DFT results

compound & symmetry & case & functional & result \\
\hline
Bi$_4$SSe$_7$ & Cm & -0.8% uniaxial strain along [010] & r2SCAN+D3(BJ) & orientationally averaged effective hole mass (harmonic average) 0.259 m_0; strain energy per atom 0.359 meV/atom; σ (uniaxial, tension positive) -0.491 GPa \\
Se$_2$Si & Ibam & +0.75% uniaxial strain along [100] & DFT (LDA) & orientationally averaged effective hole mass (harmonic average) 1.481 m_0 \\